Simulation summary

Si in Fd-3m, interstitial Au at the Lomer edge dislocation, Burgers vector 1/2⟨110⟩, line along ⟨110⟩, glide plane (001), core structure: 5/7 ring, one defect per 15.4 Å of line by r2SCAN meta-GGA (remark: not checked against measurements; the crystal between the cell's cores is strongly sheared) => ε(+1/0) − E_VBM,bulk at the core 0.32 eV, ε(0/-1) − E_VBM,bulk at the core 0.46 eV, bulk defect level (+1/0) above E_v 0.68 eV, bulk defect level (0/-1) above E_v 0.70 eV
AlN in P63mc, Sc on Al's site at the threading mixed (a+c) dislocation, Burgers vector 1/3⟨11-23⟩, line along [0001], glide plane (1-100), lowest core structure found, one defect per 10.0 Å of line by r2SCAN meta-GGA (remark: not checked against measurements) => ε(0/-1) − E_VBM,bulk at the core 3.18 eV, ε(-1/-2) − E_VBM,bulk at the core 3.38 eV
AsGa in F-43m, Fe_Ga at the Ga core of the perfect 60° dislocation, Burgers vector 1/2⟨110⟩, line along ⟨110⟩, glide plane (111), core structure: glide set, with a 5/7 ring and a single period, one defect per 16.0 Å of line by r2SCAN meta-GGA (remark: not checked against measurements; includes the potential of a charged line, which depends on the cell) => ε(0/-1) − E_VBM,bulk at the core 0.27 eV